First-principles data

Compound & Space group & System & Theory & Remark & Result \\
\hline
TiS3 & P21/m & Li substituting for S (site 3 of 3), 1 in 24 & PBEsol & doubtful & total spin magnetic moment of the cell 0.000 μB; maximum spin magnetic moment on a single atom 0.000 μB \\
RhCu$_{4}$Zn$_{5}$ (101) surface & #123 & film thickness 8.7 Å & PBEsol & - & surface energy σ 1.80 J/m² \\